First-principles data

When (CH3)2NNH2* → CH3N(CH2)NH2* + H* on Ir(111) precovered with 11.6 F/nm² (1.03 nm² cell) is calculated with optB88-vdW//rev-vdW-DF2 (remark: the same calculation in rev-vdW-DF2 missed its lab check on clean surfaces' barriers; any barrier to entering the layer is left out), the energy of the activated complex relative to the reactant in the gas phase is -3.54 eV.

We ran RPBE//rev-vdW-DF2 on the reaction SiBr3CH3* → SiBr3* + CH3* on Si-terminated NbSi2(10-12) (remark: only an estimate, as no saddle converged; further bonds break past the saddle) and found that its energy of the activated complex relative to the reactant in the gas phase is 2.19 eV.

We ran RPBE//rev-vdW-DF2 on the surface reaction SiCl3N(CH3)2* → SiCl2N(CH3)2* + Cl* on the Si-terminated MnP-type RhSi(011) surface (axes b < a < c) and found that its energy of the activated complex relative to the reactant in the gas phase is 0.99 eV.

When cleavage of chlorine from surface-bound SiBr2Cl2, with SiBr2Cl and Cl both staying adsorbed, on C54-TiSi2(111) terminated by silicon is calculated with RPBE//rev-vdW-DF2, the energy of the activated complex relative to the reactant in the gas phase is 1.06 eV.